DFT results

crystal, space group, case, functional, remark, result
a-GaZnO (Ga:Zn = 1:2), -, "Ga atom (with a share of the trapped electrons; neighbours O at 1.83, 1.90 and 1.91 Å; nearest metal Ga at 2.46 Å; 1.74 Å from the defect) at an O vacancy holding one H (charge -1; as H on metal; the missing O was bonded to 2 Ga and 1 Zn; nearest metals Ga at 1.6 Å, Ga at 1.7 Å, Zn at 2.1 Å, Zn at 2.6 Å and Zn at 3.5 Å)", r2SCAN ΔSCF, "not checked against measurements; a learned potential made the glass; metals trap two of the electrons, and in HSE06 such forms are almost never as stable as charge +1; without the cell's charged background, about 0.2 eV higher per unit of positive charge", Ga 2p core-level shift (CLS) from the mean Ga binding energy in the pristine film -0.62 eV
a-InGaO (In:Ga = 1:5), -, "Ga atom (with a share of the trapped electrons; neighbours O at 1.85, 1.86 and 1.87 Å; nearest metal In at 2.48 Å; 4.38 Å from the defect) at interstitial H (charge -1; as a hydroxyl; nearest metals Ga at 2.3 Å, Ga at 2.4 Å, In at 2.6 Å, Ga at 2.8 Å and Ga at 3.0 Å)", LAK ΔSCF on r2SCAN geometries, "not checked against measurements; a learned potential made the glass; metals trap two of the electrons, and in HSE06 such forms are almost never as stable as charge +1; without the cell's charged background, about 0.2 eV higher per unit of positive charge", Ga 2p core-level shift (CLS) from the mean Ga binding energy in the pristine film -0.74 eV
beta-Ga2O3, C2/m, "Au on Ga's site, charge +2, on the Ga site with 6 O at 1.94 to 2.07 Å, atom: Ga with 6 O at 1.90 to 2.17 Å, 3.2 Å from the defect", HSE06 ΔSCF on r2SCAN geometries, "such values missed their lab check, which had only other elements", Ga 2p BE shift referenced to the same crystallographic site in the pristine host 0.86 eV; Ga 2p BE shift referenced to the mean over Ga sites in the pristine host 0.81 eV
alpha-GaN, -, "N-site As adjacent to a Ga interstitial, charge +1, atom: Ga with 2 N at 1.96 to 1.97 Å, 3 Ga at 2.15 to 2.67 Å and 1 As at 2.43 Å, part of the defect", r2SCAN ΔSCF, "such values missed their lab check, which had only other elements", Ga 2p core-level shift relative to the perfect crystal 0.40 eV; initial-state contribution to the Ga 2p core-level shift relative to the perfect crystal 0.97 eV; core-hole screening component of the gallium 2p XPS chemical shift vs. the defect-free crystal -0.57 eV
a-InGaO (In:Ga = 1:2), -, "Ga atom (neighbours O at 1.83, 1.87 and 1.88 Å; H at 1.59 Å; nearest metal In at 2.86 Å; 1.59 Å from the defect) at an O vacancy holding two H (charge +2; as one H on metal and a hydroxyl; the missing O was bonded to 1 In and 2 Ga; nearest metals Ga at 1.8 Å, In at 2.1 Å, Ga at 2.2 Å, In at 3.3 Å and Ga at 3.6 Å)", r2SCAN ΔSCF, "not checked against measurements; a learned potential made the glass; the structure isn't a minimum in HSE06; without the cell's charged background, about 0.2 eV higher per unit of positive charge", Ga 2p core-level shift (CLS) from the mean Ga binding energy in the pristine film -0.04 eV
a-InGaZnO4 at a low density of 5.24 g/cm³, -, "Ga atom (neighbours O at 1.81, 1.82, 1.90 and 1.90 Å; nearest metal Ga at 2.98 Å), defect-free quenched configuration #5", r2SCAN ΔSCF, not checked against measurements; a learned potential made the glass, Ga 2p core-level shift (CLS) from the mean Ga binding energy in the pristine film 0.02 eV
amorphous In-Ga oxide (In:Ga = 1:1), -, "Ga atom (neighbours O at 1.81, 1.82 and 1.88 Å; H at 1.66 Å; nearest metal Ga at 3.01 Å; 1.66 Å from the defect) at an O vacancy holding two H (charge +2; as one H on metal and a hydroxyl; the missing O was bonded to 2 In and 1 Ga; nearest metals Ga at 1.9 Å, In at 2.3 Å, In at 2.3 Å, Ga at 3.6 Å and In at 3.7 Å)", HSE06 ΔSCF on r2SCAN geometries, "not checked against measurements; a learned potential made the glass; without the cell's charged background, about 0.2 eV higher per unit of positive charge", Ga 2p core-level shift (CLS) from the mean Ga binding energy in the pristine film 0.23 eV
amorphous Ga-Zn oxide (Ga:Zn = 5:1), -, "Ga atom (with a share of the trapped electrons; neighbours O at 1.94, 2.00 and 2.02 Å; nearest metal Zn at 2.40 Å; 3.71 Å from the defect) at interstitial H (charge -1; as a hydroxyl; nearest metals Ga at 2.4 Å, Ga at 2.6 Å, Ga at 2.6 Å, Ga at 2.8 Å and Zn at 2.8 Å)", LAK ΔSCF on r2SCAN geometries, "not checked against measurements; a learned potential made the glass; it may ionize in a larger cell; metals trap two of the electrons, and in HSE06 such forms are almost never as stable as charge +1; includes a lasting rearrangement of the glass; without the cell's charged background, about 0.2 eV higher per unit of positive charge", Ga 2p core-level shift (CLS) from the mean Ga binding energy in the pristine film -1.06 eV
zincblende GaAs, "F-43m, cubic", "As-site B, charge 0, atom: Ga with 1 B at 2.09 Å and 3 As at 2.49 to 2.51 Å, 2.1 Å from the defect", HSE06 ΔSCF on r2SCAN geometries, "such values missed their lab check, which had only other elements; one k-point can split like atoms by about 0.3 eV", Ga 2p core-level shift relative to the perfect crystal -0.40 eV
a-GaZnO (Ga:Zn = 2:1), -, "Ga atom (with a share of the trapped electrons; neighbours O at 1.94, 1.97, 1.97 and 2.09 Å; nearest metal Ga at 2.41 Å; 2.52 Å from the defect) at interstitial H (charge -1; as a hydroxyl; nearest metals Ga at 2.5 Å, Ga at 2.5 Å, Zn at 2.9 Å, Ga at 3.0 Å and Ga at 3.2 Å)", r2SCAN ΔSCF, "not checked against measurements; a learned potential made the glass; metals trap two of the electrons, and in HSE06 such forms are almost never as stable as charge +1; includes a lasting rearrangement of the glass; without the cell's charged background, about 0.2 eV higher per unit of positive charge", Ga 2p core-level shift (CLS) from the mean Ga binding energy in the pristine film -0.42 eV
"In-Ga-Zn oxide (amorphous, 1:3:2 metal atomic ratio)", -, "Ga atom (neighbours O at 1.79, 1.81, 1.87 and 2.11 Å; nearest metal Ga at 3.13 Å; 3.92 Å from the defect) at an O vacancy (charge +2; the missing O was bonded to 3 Ga; nearest metals Ga at 1.9 Å, Ga at 1.9 Å, Ga at 2.4 Å, Zn at 2.7 Å and Zn at 3.1 Å)", LAK ΔSCF on r2SCAN geometries, "not checked against measurements; a learned potential made the glass; without the cell's charged background, about 0.2 eV higher per unit of positive charge", Ga 2p core-level shift (CLS) from the mean Ga binding energy in the pristine film 0.71 eV
a-HfO2 on a-InGaZnO4, -, Ga atom (bonded to 3 O at 1.80 to 1.82 Å and 1 F at 1.88 Å; bonded to the added F; 3.3 Å into the amorphous InGaZnO4 from the interface) at an O vacancy with added F (charge +1; 2.6 Å into the amorphous InGaZnO4 from the interface) in a stack, r2SCAN ΔSCF on HSE06 geometries, atoms' shifts narrowly missed their lab check; one small model of the interface; includes a wider rearrangement of the stack, Ga 2p core-level shift (CLS) referenced to the same atom in the defect-free cell 0.78 eV
a-HfO2 on a-In3GaZn2O8, -, Ga atom (bonded to 3 O at 1.85 to 1.98 Å and 1 Zn at 2.48 Å; 5.2 Å from the defect's centre; 1.1 Å into the amorphous In3GaZn2O8 from the interface) at an O vacancy with added H (charge +1; 0.4 Å into the amorphous HfO2 from the interface) in a stack, r2SCAN ΔSCF on HSE06 geometries, atoms' shifts narrowly missed their lab check; one small model of the interface; atoms move off their sites; the passivant doesn't stay bonded at the defect, Ga 2p core-level shift (CLS) referenced to the same atom in the defect-free cell -0.14 eV
"In-Ga-Zn oxide (amorphous, 3:1:1 metal atomic ratio)", -, "Ga atom (neighbours O at 1.86, 1.87, 1.94 and 1.96 Å; H at 1.67 Å; nearest metal Ga at 3.07 Å; 1.67 Å from the defect) at interstitial H (charge -1; as H on metal; nearest metals Ga at 1.7 Å, In at 1.8 Å, Zn at 2.7 Å, In at 3.2 Å and In at 3.3 Å)", LAK ΔSCF on r2SCAN geometries, "not checked against measurements; a learned potential made the glass; usually not the lowest form at this charge; without the cell's charged background, about 0.2 eV higher per unit of positive charge", Ga 2p core-level shift (CLS) from the mean Ga binding energy in the pristine film -0.36 eV
amorphous In-Ga-Zn oxide (In:Ga:Zn = 5:1:6), -, "Ga atom (with a share of the trapped electrons; neighbours O at 1.96, 1.97 and 1.99 Å; nearest metal Zn at 2.54 Å; 1.52 Å from the defect) at an O vacancy (charge 0; the missing O was bonded to 1 In, 1 Ga and 1 Zn; nearest metals Ga at 1.5 Å, Zn at 1.7 Å, In at 2.4 Å, Zn at 3.2 Å and In at 3.7 Å)", LAK ΔSCF on r2SCAN geometries, not checked against measurements; a learned potential made the glass, Ga 2p core-level shift (CLS) from the mean Ga binding energy in the pristine film -0.31 eV
B4 ZnO, -, "Zn-site Ga adjacent to Zn-site Na, charge 0, atom: Ga with 4 O at 1.83 to 1.88 Å, part of the defect", r2SCAN ΔSCF, "such values missed their lab check, which had only other elements", Ga 2p BE shift referenced to the gallium-on-zinc defect with charge +1 -0.51 eV; initial-state contribution to the Ga 2p core-level shift relative to substitutional Ga on the Zn site in charge state +1 -0.53 eV; Ga 2p XPS shift due to final-state effects (referenced to gallium substituting for zinc in the +1 charge state) 0.02 eV